With B3LYP-D3(BJ), we obtain for HF + HCOOH (T = 225 °C, p = 3000 Pa) (remark: the pressure is the additive's, beside 1,000 Pa of HF) an energy of the helper-mediated transition state (TS) on nitride of -0.34 eV and a co-reactant-assisted TS energy on oxide of 0.23 eV.